Simulation summary

| formula | symmetry | case | theory | remark | result |
|---|---|---|---|---|---|
| CoPtSi4 | P4/mmm, no. 123 | at a pressure of 9 GPa | r2SCAN meta-GGA | - | resistivity times mean free path, ρλ (along c) 16.35 10⁻¹⁶ Ω m² |
| BaMgPH | P63mc, no. 186 | under biaxial strain of -1% in the (0001) plane | r2SCAN meta-GGA | - | strain normal to the (0001) plane 0.667 % |
| Li4OBr2 | I4/mmm, no. 139 | uniaxial [110] strain of +0.75% | DFT (PBEsol) | without LO-TO splitting | highest zone-center phonon frequency 514 cm-1 |
| CdZn2STe2 | I-4m2, no. 119 | - | MACE-MPA-0 (machine-learned potential) | - | bulk modulus 45 GPa |
| ScInSb2S6 | R3m, no. 160 | under biaxial strain of -3% in the (0001) plane | PBE0 | - | calculated band gap 1.30 eV |
| wurtzite SiGe | - | - | rSCAN | - | volume 21.4 Å³/atom |
| MgHgS2 | I41/amd, no. 141 | - | r2SCAN meta-GGA | - | formation energy -0.83 eV/atom |
| SrLaZn2Ga2 | P-3m1 | - | SevenNet-l3i5 (machine-learned potential) | - | volume 24.6 Å³/atom |
| ScRhFeCd | F-43m, no. 216 | - | r2SCAN meta-GGA | - | net magnetic moment 0.60 μB/atom |
| LaSn2Sb | P4/mmm, no. 123 | - | HSE06 hybrid DFT | - | bulk modulus 60 GPa |
| Hg3MgSeTe3 | Pmm2, no. 25 | - | MN15 | - | calculated band gap 1.44 eV |
| AgCu5 | P4/mmm, no. 123 | - | PET-OMAD-S (machine-learned potential) | - | shear modulus (Hill average) 48.74 GPa; Young's modulus (Hill average) 131.4 GPa; elastic constant C11 217.6 GPa; elastic constant C12 93.70 GPa; elastic constant C13 130.4 GPa; elastic constant C33 160.7 GPa |